Task: estimate the DFT (r2SCAN) result for the CeRu2Si2 (101) surface (I4/mmm) (terminated by half a plane of Ce over Ru).
Answer: vacuum work function 3.02 eV

Q: What does r²SCAN+rVV10 with HSE06 band edges give for an As-for-Ge substitution (As_Ge) in Br7Cs2Ge2Rb (C2/m)?
A: The number of singly occupied orbitals in the +1 charge state is 0.00, the number of singly occupied orbitals in the 0 charge state is 1 and the number of singly occupied orbitals in the -1 charge state is 0.00.

Task: estimate the DD-RSH-CAM result for O vacancy in Mg3ZnO4 (Cmmm) (site 4h at 0.25 0 0.5) (remark: further charges may be stable).
Answer: ε(2+/+) − Ev 3.87 eV, Ec − ε(2+/+) 3.28 eV, ε(+/0) − Ev 4.50 eV and Ec − ε(+/0) 2.65 eV

Q: What does hybrid DFT (HSE06) give for an Al-for-Zn substitution (Al_Zn) in CaO2Zn (Pna21)?
A: The ε(+/0) − Ev is 3.77 eV and the Ec − ε(+/0) is 0.07 eV.